First-principles data

Compound; Symmetry; Case; Functional; Result
MgZn2Te3; Cc, no. 9; gap: HSE06, wavelength: 365, thickness: 500; DFT (r2SCAN); calculated Kane energy at the minimum direct band gap 13.16 eV
ZnSiBi2 (1 0 0) surface; I-42d, no. 122; -; r2SCAN+rVV10; E_surf 0.62 J/m2
stannite copper zinc germanium sulfide; I-42m, no. 121; -; AFQMC on the volume (with the RPA's size correction); "bulk modulus from auxiliary-field quantum Monte Carlo 84.1 GPa; volume from auxiliary-field quantum Monte Carlo 18.59 A^3/atom; ΔV/V (AFQMC − DFT) 0.4 %"
La3Ni2B2N3; I4/mmm; -; DFT (r2SCAN); net spin moment 0.00 μ_B/atom